1. ZrSi2 [Cmcm], randomly placed interstitial N atoms, 5.9 per 100 lattice sites: GGA-PBEsol (remark: the interstitials may not be on their most stable site) typical N–N nearest-neighbor distance 3.86 Å, typical separation of N from its nearest Zr neighbour 2.19 Å, typical separation of N from its nearest Si neighbour 1.78 Å, typical Zr–Zr nearest-neighbor distance 3.59 Å, typical separation of Zr from its nearest Si neighbour 2.67 Å, typical Si–Si nearest-neighbor distance 2.54 Å
2. gallium arsenide [F-43m], uniaxial tension along [100] superimposed on a constant hydrostatic pressure of 8 GPa, other stress components relaxed, stress and strain relative to the hydrostatic state: r²SCAN (remark: past the first instability in r2SCAN) minimum eigenvalue of the acoustic tensor at 25% tensile strain -0.1 GPa
3. beta-Si3N4 [P63/m], C on Si's site next to Hf on Si's site, charge -1, spin 1/2, about Cs symmetry, nucleus: N with 3 Si at 1.73 to 1.75 Å, 3.84 Å from the atom with the most spin, mean of 2 alike: HSE ¹⁴N Fermi contact hyperfine constant 6.53 MHz, dipolar hyperfine coupling T of ¹⁴N (A∥ = A$_{iso}$ + 2T) 0.40 MHz, e²Qq/h (¹⁴N) -2.36 MHz, η 0.17, local spin population from Voronoi analysis 0.010 electrons, s-projected spin magnetization within the atom's PAW sphere 0.002 electrons
4. amorphous In-Ga-Zn-O (In:Ga:Zn = 3:2:1), O atom (bonded to 1 In and 2 Ga; 3.00 Å from the defect) at an O vacancy holding one H (charge +1; as H on metal; the missing O was bonded to 1 In, 1 Ga and 1 Zn; nearest metals Ga at 1.8 Å, In at 2.1 Å, Zn at 2.3 Å, Ga at 3.1 Å and In at 3.7 Å): r²SCAN (remark: such values missed their lab check; a learned potential made the glass) C_Q (e²qQ/h) of ¹⁷O 5.50 MHz, quadrupole asymmetry parameter η 0.44
5. a shorted capacitor of polar (Pca21) Hf0.5Zr0.5O2 (001) between Cr(110) electrodes, 8 cation planes thick, ordered alloy, bcc Cr strained to fit the film, abrupt single-domain model, polarization counted from cubic fluorite, planes counted from the interface that the polarization points away from: r²SCAN+rVV10 (remark: not checked against measurements; the electrode is strained by up to 5.4%) Bader charge averaged over the cations in cation plane 7 2.67 e, Bader charge averaged over the cations in cation plane 8 2.28 e
6. a 6-atom Ir cluster on bare monoclinic ZrO2(-111), lowest form found, unreacted with the surface: HSE06+D3(BJ)//r²SCAN+rVV10 (remark: the same calculation in r2SCAN+rVV10 missed its lab check; rests on an intact structure that is metastable against reacting with the surface; the program warned about an electronic state) energy gain per atom on clustering of isolated adatoms (positive if clustering is favorable) 1.91 eV, energy to split into supported clusters of 4 and 2 atoms 2.44 eV
7. rutile SnO2 [P42/mnm], N on O's site next to Zn on Sn's site, charge -2, spin 1/2, about C2v symmetry, nucleus: Sn with 6 O at 2.02 to 2.07 Å, 4.72 Å from the atom with the most spin: r²SCAN on HSE06 geometries (remark: the isotropic part lacks core polarization) ¹¹⁹Sn isotropic hyperfine parameter 55.8 MHz, axial component b of the tin-119 hyperfine tensor (A∥ = A$_{iso}$ + 2b) 0.88 MHz
8. H-terminated Si(100)-(2×1) (one H per dimer atom), gain peak (mostly the antisymmetric N-C stretch of CH2 bonded to C and N; the lower in wavenumber of 2 such) in the infrared difference spectrum (after less before, reacting groups only, field normal to the surface, 20 cm-1 line width) of the step Si-H* + Hf(NEt2)4 → Si-Hf(NEt2)3* + HNEt2, 1.2 nm² per periodic cell: r²SCAN+rVV10 (remark: the product may have lower forms) harmonic frequency 1168 1/cm
9. aqueous cleavage of the Si-P bond of SiH2(OH)-PH2 (a cluster model of phosphorus-doped silicon) by F⁻ with NH4⁺, 3 extra explicit H2O, [preassociated etchant] = 1 M, associative mechanism: LC-ωPBE-D3(BJ)/SMD//B3LYP-D4 (remark: this method missed its lab check) complexation free energy at 25 °C (reactant complex minus separated reactants) 19.2 kJ mol⁻¹, ΔG$_{TS1}$ relative to the sum of the isolated reactants (Si–F bond making, T = 25 °C) 40.6 kJ mol⁻¹, free energy of intermediate 1 (adduct) at 25 °C with respect to the separated reactants 31.0 kJ mol⁻¹, ΔG$_{TS2}$ relative to the free reactants (Si-P breaking, T = 25 °C) 55.8 kJ mol⁻¹, G$_{rel}$ of intermediate 2 after bond scission and attachment of a new group to the center (25 °C, reference: separated reactants) 39.3 kJ mol⁻¹, ΔG of the product complex vs. separated reactants (25 °C) -41.1 kJ mol⁻¹
10. Mo(NH$_3$)I$_3$* dissociation to Mo(NH$_2$)I$_3$* and H* on the Mo/N termination of β-Mo$_2$N(001): r²SCAN+rVV10//rev-vdW-DF2 (remark: the same calculation in rev-vdW-DF2 missed its lab check; may include the slab's own magnetism; close to its periodic image, so may depend on the cell's size; only an estimate, as no saddle converged) energy barrier for the surface reaction from the adsorbed initial state 0.54 eV
11. amorphous ZrO2 on amorphous Al2O3, O atom (bonded to 3 Zr at 2.07 to 2.24 Å; 2.3 Å from the defect's centre; 4.7 Å into the amorphous ZrO2 from the other interface) at an O vacancy (charge +2; 5.5 Å into the amorphous ZrO2 from the interface) in a stack: PBEsol ΔSCF on HSE06 geometries (remark: atoms' shifts narrowly missed their lab check; one small model of the interface; includes a wider rearrangement of the stack) defect-induced shift in the O 1s binding energy of the same atom 0.52 eV, initial-state part of the defect-induced O 1s BE shift (same atom, with vs. without the defect) 0.53 eV, final-state relaxation contribution to the O 1s BE shift vs. the same atom with no defect -0.01 eV
12. LaF$_3$(0001) slab, ligand transfer F* + Al(CH3)3 → CH3* + AlF(CH3)2, which hands CH3 to a top La atom (originally bonded to 9 F; already with 2 CH3 in place of as many F), 1.33 nm² slab cell: r²SCAN+rVV10 (remark: this method missed its lab check on barriers; a higher saddle may lie on the way; the barrier may be largely the molecule's release from another site) reaction barrier with respect to the adsorbed reactant 1.76 eV, apparent activation barrier relative to the separated reactants 0.17 eV, E$_{TS}$ − E$_{products}$(ads) 0.49 eV